cubic perovskite strontium ferrate(IV), aluminum replacing iron, 1 out of 8 | LDA | electronic density of states near the Fermi level (within about 0.4 eV) 0.251 states/eV per atom | net spin magnetic moment per cell 24.17 Bohr magnetons | largest on-site spin moment 2.784 Bohr magnetons
Al7Ni [Fm-3m], zinc replacing aluminum (next to 12 Al), 1 out of 28 | r²SCAN | substitutional energy 0.26 eV